Calculated properties

Crystal & Symmetry & Case & Theory & Result \\
\hline
Ti₂Sn₃S₆Se₄ & C2/m & freestanding sheet, 2 layers & HSE06+D3(BJ) & average DOS within approximately ±0.2 eV of the Fermi level 0.129 states/eV per atom \\
NaPSe₃ & C2/m & (010)-oriented surface, 7.7 Å film & PBEsol & VBM depth below vacuum 4.4 eV \\
TiMo₃Ga₂C₂ & P3m1 & neutral gallium vacancy defect (next to 6 Ga and 6 Mo), 32-atom cell, from the pure elements & PBEsol & defect formation energy 2.2 eV \\
IrCo2Pt & R-3m & (11-20) surface, 4.0 Å film & HSE06 & theoretical VBM–CBM gap 0.0 eV \\